TiNi5Si (P4/mmm) by r²SCAN => mean Bader basin volume (Ti) 8.9 Å³, mean Bader basin volume (Ni) 12.5 Å³, mean Bader basin volume (Si) 10.6 Å³
C7H6AgNO2 (Pna21) by r2SCAN+rVV10 => mean Bader basin volume (Ag) 21.4 Å³, mean Bader basin volume (C) 10.1 Å³, mean Bader basin volume (O) 14.7 Å³, mean Bader basin volume (N) 12.5 Å³, mean Bader basin volume (H) 5.4 Å³